Calculated properties

PBEsol ΔSCF on r2SCAN+rVV10 geometries run on clean RuAl(110), surface Ru atom (bonded to H, 6 Al and 4 Ru, and to 2 Si of the adsorbate; 0.2 Å above the adsorbate-free surface's top heavy atom) beside reacted trisilylamine (split into H4NSi3 (on Al and Ru) and 5 × H (on Ru)), areal coverage of 1.00 per square nanometer (remark: its lab check passed, but had no case like this; its calibration, in a metal, may not carry over; other products may be lower) finished: Ru 3d5/2 BE (vs. E_F, one-point calibration to experiment) = 279.17 eV
r2SCAN ΔSCF on r2SCAN+rVV10 geometries run on bare Ru(0001), surface Ru atom (bonded to 9 Ru, and to S of the adsorbate; level with the adsorbate-free surface's top heavy atom) beside reacted PhSH (split into C6H5S (on Ru) and H (on Ru)), coverage 0.99 per nm² (remark: its lab check passed, but had no case like this; other products may be lower) finished: Ru 3d5/2 BE (vs. E_F, one-point calibration to experiment) = 279.76 eV, Ru 3d5/2 binding energy shift relative to the substrate peak = -0.23 eV, initial-state contribution to the Ru 3d5/2 core-level shift relative to the substrate peak = -0.22 eV, final-state term of ΔE_B(Ru 3d5/2) relative to the substrate peak = -0.01 eV